Calculated properties

BEEF-vdW predicts that As1 Bi1 Ca1 O6 (P312, trigonal) has a volume per atom of 13.8 Å³ per atom.

CHGNet 0.3.0 (machine-learned potential) gives As1 N1 Sr6 (C2/m, monoclinic) a volume per atom of 40.7 Å³ per atom.

DFT (LDA) predicts that La3LuO6 (lanthanum lutetium oxide) (P3m1, trigonal) has a volume per atom of 14.7 Å³ per atom.

DFT-PBEsol gives Ba1 O1 Se1 Zn1 (P3m1, trigonal) a volume per atom of 22.3 Å³ per atom.